Calculated properties

tetragonal SiGeS₄ (space group I4₁/a) / r2SCAN+D3(BJ) / density ρ 2.959 g/cm^3 / average nearest-neighbour interatomic distance 2.156 Å / lattice parameter a 4.826 Å / c-axis lattice parameter 22.07 Å / average distance between Ge and its 4 nearest neighbours 2.238 Å / average distance between Si and its 4 nearest neighbours 2.139 Å
monoclinic In₄Se₅S₃ (space group Cm) / rVV10 / density ρ 5.110 g/cm^3 / average nearest-neighbour interatomic distance 2.537 Å / lattice parameter a 22.07 Å / b 3.928 Å / c-axis lattice parameter 7.335 Å / angle between the a and c axes of the conventional cell 103.7 °
orthorhombic GaAlFe₆ (space group Amm2) / PBEsol / density ρ 7.730 g/cm^3 / average nearest-neighbour interatomic distance 2.470 Å / average distance between Ga and its 12 nearest neighbours 2.559 Å / average distance between Al and its 12 nearest neighbours 2.558 Å
monoclinic BaSeAsPO₈ (space group Cm) / r2SCAN / density ρ 4.324 g/cm^3 / average nearest-neighbour interatomic distance 1.733 Å / lattice parameter a 8.132 Å / b 5.389 Å / c-axis lattice parameter 7.923 Å / angle between the a and c axes of the conventional cell 95.25 °
triclinic Ta₄PtSnTe₁₂ (space group P1̄) / r2SCAN+D3(BJ) / density ρ 8.455 g/cm^3 / average nearest-neighbour interatomic distance 2.748 Å / lattice parameter a 7.496 Å / b 8.808 Å / c-axis lattice parameter 8.941 Å / average distance between Pt and its 6 nearest neighbours 2.703 Å
trigonal GaIn₃Zn₄Ag₄ (space group P3m1) / PBEsol / density ρ 8.580 g/cm^3 / average nearest-neighbour interatomic distance 2.752 Å / lattice parameter a 6.100 Å / c-axis lattice parameter 6.648 Å / average distance between Ga and its 12 nearest neighbours 2.946 Å / average distance between In and its 12 nearest neighbours 2.988 Å
rhombohedral Zn₃BeSe₃S (space group R3m) / HSE06 / density ρ 4.754 g/cm^3 / average nearest-neighbour interatomic distance 2.278 Å / lattice parameter a 7.779 Å / c-axis lattice parameter 9.482 Å / average distance between Se and its 4 nearest neighbours 2.402 Å / average distance between S and its 4 nearest neighbours 2.318 Å
monoclinic PbSn₃Cd₂Be₂As₈ (space group C2) / r2SCAN / density ρ 5.723 g/cm^3 / average nearest-neighbour interatomic distance 2.421 Å / lattice parameter a 8.304 Å / b 11.82 Å / c-axis lattice parameter 8.307 Å / angle between the a and c axes of the conventional cell 90.02 °
monoclinic Lu₅LaN₆ (space group C2/m) / r2SCAN / density ρ 10.71 g/cm^3 / average nearest-neighbour interatomic distance 2.346 Å / lattice parameter a 5.935 Å / b 10.28 Å / c-axis lattice parameter 5.920 Å / angle between the a and c axes of the conventional cell 109.5 °
monoclinic Sn₂SiTe₂SeS (space group Cm) / HSE06 / density ρ 4.186 g/cm^3 / average nearest-neighbour interatomic distance 2.406 Å / lattice parameter a 10.75 Å / b 8.208 Å / c-axis lattice parameter 6.279 Å / angle between the a and c axes of the conventional cell 115.2 °
monoclinic Ni₅CoTi₆ (space group C2/m) / r2SCAN / density ρ 6.539 g/cm^3 / average nearest-neighbour interatomic distance 2.441 Å / lattice parameter a 4.976 Å / b 13.47 Å / c-axis lattice parameter 4.960 Å / angle between the a and c axes of the conventional cell 102.2 °
triclinic Al₂Ga₅InN₄P₄ (space group P1) / r2SCAN / density ρ 4.573 g/cm^3 / average nearest-neighbour interatomic distance 2.083 Å / lattice parameter a 6.809 Å / b 6.832 Å / c-axis lattice parameter 7.064 Å / mean nearest-neighbour distance of In 2.153 Å